Simulation summary

WMoPt2 [P4/mmm] by DFT (PBEsol) -> lowest optical phonon frequency at Γ (imaginary shown as negative) 91.84 cm-1, ab-plane electron-phonon resistivity at 300 K 25.53 μΩ-cm, phonon contribution to the c-axis resistivity at 300 K 20.67 μΩ-cm, electron-phonon coupling constant λ 0.468, mean free path of electrons at 300 K 5.204 nm
Ba3Lu4O9 [R3] by r2SCAN meta-GGA -> lowest optical phonon frequency at Γ (imaginary shown as negative) 34.27 cm-1, mean clamped-ion dielectric constant 4.011, n<sub>avg</sub> (long-wavelength limit, mean over directions) 2.003, Δn (n<sub>e</sub> − n<sub>o</sub>) 0.035
V6WGe [Pm-3] by DFT (PBEsol) -> lowest optical phonon frequency at Γ (imaginary shown as negative) 124.6 cm-1, electron-phonon coupling constant λ 0.508, mean free path of electrons at 300 K 2.212 nm
intermetallic ScMo<sub>5</sub> [#12], under an applied pressure of 3 GPa by DFT (PBEsol) -> lowest optical phonon frequency at Γ (imaginary shown as negative) 151.4 cm-1
LiN<sub>2</sub>P [#122] by DFT (PBEsol) -> lowest optical phonon frequency at Γ (imaginary shown as negative) 315.7 cm-1, lattice thermal conductivity at 300 K, averaged over x, y and z 39.81 W/m·K, lattice thermal conductivity perpendicular to the c axis at 300 K 38.57 W/m·K, mean κ<sub>lat</sub> of the monoisotopic crystal at T = 300 K 41.51 W/m·K
intermetallic WMn<sub>2</sub>Pt [#123], +1.6% strain along the [110] axis, no transverse cell relaxation by DFT (PBEsol) -> lowest optical phonon frequency at Γ (imaginary shown as negative) 108.2 cm-1
Sn2GeSe3 [P3m1], +1.6% biaxial strain in the (11-20) plane, other dimensions held by r2SCAN meta-GGA -> lowest optical phonon frequency at Γ (imaginary shown as negative) 38.71 cm-1
CaSnN2 [No. 122] by r2SCAN meta-GGA -> lowest optical phonon frequency at Γ (imaginary shown as negative) 154.4 cm-1
V4Ni [C2/m], +3% biaxial strain in the (001) plane, other dimensions held by DFT (PBEsol) -> lowest optical phonon frequency at Γ (imaginary shown as negative) 115.6 cm-1
intermetallic ZrTiTa<sub>4</sub>Mo<sub>6</sub> [#12], under an applied pressure of 7.5 GPa by DFT (PBEsol) -> lowest optical phonon frequency at Γ (imaginary shown as negative) 113.3 cm-1
intermetallic ScHfZn<sub>4</sub> [#123] by DFT (PBEsol) -> lowest optical phonon frequency at Γ (imaginary shown as negative) 85.31 cm-1, ab-plane electron-phonon resistivity at 300 K 15.54 μΩ-cm, phonon contribution to the c-axis resistivity at 300 K 24.83 μΩ-cm, electron-phonon coupling constant λ 0.405, mean free path of electrons at 300 K 5.745 nm
wolframite-type GaTaO4 [P2/c], +2.4% biaxial strain in the (001) plane, other dimensions held by HSE06 hybrid DFT -> lowest optical phonon frequency at Γ (imaginary shown as negative) 106.4 cm-1